First-principles data

When monoclinic Co6Ge5 in C2/m, monoclinic is calculated with r2SCAN, the plasma energy ħω_p is 1.99 eV, the rms Fermi velocity ⟨v_F²⟩^(1/2) is 2.06 ×10⁵ m/s, the ρ_0 × λ is 28.5 ×10⁻¹⁶ Ω m², the minimum plasma frequency is 1.62 eV, the plasma frequency along the direction where it is highest is 2.47 eV and the ρλ product along the best axis is 20.3 ×10⁻¹⁶ Ω m². When Li2AgAl in F-43m is calculated with r2SCAN, the plasma energy ħω_p is 7.81 eV, the rms Fermi velocity ⟨v_F²⟩^(1/2) is 10.8 ×10⁵ m/s and the ρ_0 × λ is 8.88 ×10⁻¹⁶ Ω m². When Ba2MgAg4Al3 in P-4m2 is calculated with r2SCAN, the plasma energy ħω_p is 4.00 eV, the rms Fermi velocity ⟨v_F²⟩^(1/2) is 4.52 ×10⁵ m/s, the ρ_0 × λ is 16.3 ×10⁻¹⁶ Ω m², the minimum plasma frequency is 3.86 eV, the plasma frequency along the direction where it is highest is 4.06 eV and the ρλ product along the best axis is 14.5 ×10⁻¹⁶ Ω m². We ran r2SCAN on triclinic CaAu6Sn in P-1, triclinic and found that its plasma energy ħω_p is 5.39 eV, its rms Fermi velocity ⟨v_F²⟩^(1/2) is 8.51 ×10⁵ m/s, its ρ_0 × λ is 15.1 ×10⁻¹⁶ Ω m², its minimum plasma frequency is 4.46 eV, its plasma frequency along the direction where it is highest is 6.05 eV and its ρλ product along the best axis is 12.1 ×10⁻¹⁶ Ω m². We ran r2SCAN on V2MnCo9 in P4/mmm and found that its plasma energy ħω_p is 3.75 eV, its rms Fermi velocity ⟨v_F²⟩^(1/2) is 2.64 ×10⁵ m/s, its ρ_0 × λ is 10.7 ×10⁻¹⁶ Ω m², its minimum plasma frequency is 2.87 eV, its plasma frequency along the direction where it is highest is 4.12 eV and its ρλ product along the best axis is 8.64 ×10⁻¹⁶ Ω m². When Ba6SbSe2I3 in C2/m is calculated with r2SCAN+rVV10, the plasma energy ħω_p is 2.92 eV, the rms Fermi velocity ⟨v_F²⟩^(1/2) is 6.07 ×10⁵ m/s, the ρ_0 × λ is 35.7 ×10⁻¹⁶ Ω m², the minimum plasma frequency is 2.73 eV, the plasma frequency along the direction where it is highest is 3.02 eV and the ρλ product along the best axis is 33.9 ×10⁻¹⁶ Ω m². We ran r2SCAN on CaIr4As12 in Im-3 and found that its plasma energy ħω_p is 1.78 eV, its rms Fermi velocity ⟨v_F²⟩^(1/2) is 2.79 ×10⁵ m/s and its ρ_0 × λ is 48.7 ×10⁻¹⁶ Ω m². We ran r2SCAN on tetragonal LaY4Ag in P4/mmm, tetragonal and found that its plasma energy ħω_p is 2.80 eV, its rms Fermi velocity ⟨v_F²⟩^(1/2) is 3.34 ×10⁵ m/s, its ρ_0 × λ is 22.2 ×10⁻¹⁶ Ω m², its minimum plasma frequency is 1.29 eV, its plasma frequency along the direction where it is highest is 3.30 eV and its ρλ product along the best axis is 16.2 ×10⁻¹⁶ Ω m². When triclinic RbNa2MnI6 in P1, triclinic is calculated with r2SCAN+U+rVV10, the plasma energy ħω_p is 0.16 eV, the rms Fermi velocity ⟨v_F²⟩^(1/2) is 1.14 ×10⁵ m/s, the minimum plasma frequency is 0.12 eV, the plasma frequency along the direction where it is highest is 0.19 eV and the transport spin polarization is 100 %. We ran r2SCAN on TaPt14Cu in P4/mmm and found that its plasma energy ħω_p is 4.63 eV, its rms Fermi velocity ⟨v_F²⟩^(1/2) is 3.25 ×10⁵ m/s, its ρ_0 × λ is 8.59 ×10⁻¹⁶ Ω m², its minimum plasma frequency is 4.06 eV, its plasma frequency along the direction where it is highest is 4.89 eV and its ρλ product along the best axis is 8.04 ×10⁻¹⁶ Ω m². We ran r2SCAN on orthorhombic Ba8InGa2 in Imm2, orthorhombic and found that its plasma energy ħω_p is 1.21 eV, its rms Fermi velocity ⟨v_F²⟩^(1/2) is 1.97 ×10⁵ m/s, its ρ_0 × λ is 71.1 ×10⁻¹⁶ Ω m², its minimum plasma frequency is 1.07 eV, its plasma frequency along the direction where it is highest is 1.35 eV and its ρλ product along the best axis is 60.9 ×10⁻¹⁶ Ω m². When orthorhombic SrCuMnSe3 in Cmcm, orthorhombic is calculated with r2SCAN, the plasma energy ħω_p is 1.86 eV, the rms Fermi velocity ⟨v_F²⟩^(1/2) is 2.52 ×10⁵ m/s, the ρ_0 × λ is 38.5 ×10⁻¹⁶ Ω m², the minimum plasma frequency is 1.58 eV, the plasma frequency along the direction where it is highest is 2.10 eV and the ρλ product along the best axis is 31.2 ×10⁻¹⁶ Ω m². We ran r2SCAN on TiNiPd in C2/m and found that its plasma energy ħω_p is 3.64 eV, its rms Fermi velocity ⟨v_F²⟩^(1/2) is 3.66 ×10⁵ m/s, its ρ_0 × λ is 15.2 ×10⁻¹⁶ Ω m², its minimum plasma frequency is 3.27 eV, its plasma frequency along the direction where it is highest is 4.13 eV and its ρλ product along the best axis is 12.0 ×10⁻¹⁶ Ω m². We ran r2SCAN on Sr8La in I4/mmm and found that its plasma energy ħω_p is 1.77 eV, its rms Fermi velocity ⟨v_F²⟩^(1/2) is 2.62 ×10⁵ m/s, its ρ_0 × λ is 48.7 ×10⁻¹⁶ Ω m², its minimum plasma frequency is 1.74 eV, its plasma frequency along the direction where it is highest is 1.83 eV and its ρλ product along the best axis is 44.2 ×10⁻¹⁶ Ω m². We ran r2SCAN on Hf4Ni15Ga in P4/mmm and found that its plasma energy ħω_p is 1.87 eV, its rms Fermi velocity ⟨v_F²⟩^(1/2) is 2.35 ×10⁵ m/s, its ρ_0 × λ is 48.3 ×10⁻¹⁶ Ω m², its minimum plasma frequency is 1.10 eV, its plasma frequency along the direction where it is highest is 2.16 eV and its ρλ product along the best axis is 35.8 ×10⁻¹⁶ Ω m². When Sc2Cu2In in P4/mbm is calculated with r2SCAN, the plasma energy ħω_p is 3.99 eV, the rms Fermi velocity ⟨v_F²⟩^(1/2) is 3.91 ×10⁵ m/s, the ρ_0 × λ is 13.1 ×10⁻¹⁶ Ω m², the minimum plasma frequency is 2.85 eV, the plasma frequency along the direction where it is highest is 5.61 eV and the ρλ product along the best axis is 7.17 ×10⁻¹⁶ Ω m².